Sb4Te3 in R-3m, Y substituting for Sb (6-fold site), 1 in 16 by optB86b-vdW => calculated occupied-unoccupied gap 0.028 eV
Al2O3 in No. 6, N_O (site 8 of 9), 1 in 18 by DSH => calculated occupied-unoccupied gap 6.181 eV, total spin moment per cell 1 μB, largest atomic spin magnetic moment 0.679 μB
C3Se2Cl4 in No. 11, neutral Va_C (next to 2 C), 36-atom cell by DFT-LDA => calculated occupied-unoccupied gap 0.184 eV
C40 CrSi2 in No. 180, Te_Cr, 16.7% Te by hybrid DFT (HSE06) => calculated occupied-unoccupied gap 0.000 eV
Mo3VS6Se2 in No. 187, Bi_Mo (site 2 of 2), 1 in 9 by hybrid DFT (HSE06) (remark: doubtful: the moment doesn't fit the electron count, so bands are partly filled on this k-mesh) => calculated occupied-unoccupied gap 0.000 eV, total spin moment per cell 3.556 μB, largest atomic spin magnetic moment 1.225 μB
Ba2CuBiO6 in I4/mmm, neutral O vacancy (site 1 of 2), 40-atom cell by hybrid DFT (HSE06) => calculated occupied-unoccupied gap 0.000 eV
MgVSiO5 in No. 9, neutral Si_V, 32-atom cell by hybrid DFT (HSE06) => calculated occupied-unoccupied gap 3.010 eV, total spin moment per cell 3 μB, largest atomic spin magnetic moment 0.833 μB
Sr2La4Sn3O2 in I4/mmm, neutral Sr-on-La antisite, 33-atom cell by revTPSS => calculated occupied-unoccupied gap 0.000 eV
Ga2NP in No. 160, Si_Ga (next to 4 N), 1 in 16 by DFT (PBEsol) => calculated occupied-unoccupied gap 0.000 eV
In2Ga4PSb5 in No. 156, Sn_Sb (site 1 of 5), 1 in 20 by HISS => calculated occupied-unoccupied gap 0.000 eV
Ga3B3NAs5 in P2, neutral As vacancy (site 1 of 3), 24-atom cell by DFT-LDA => calculated occupied-unoccupied gap 0.000 eV
RuAl2 in Fddd by vdW-DF => calculated occupied-unoccupied gap 0.090 eV